We ran HISS on an O vacancy near the interface of SiO$_2$ on Si$_{0.75}$Ge$_{0.25}$(110) at the in-plane lattice constant of Si (a-SiO$_2$ side, 0.7 Å from interface 1, site with 2 Si nearest neighbors) (remark: one site in one model; shallow levels aren't counted) and found that its charge state stable throughout the band gap of Si$_{0.75}$Ge$_{0.25}$ is 0.00 e.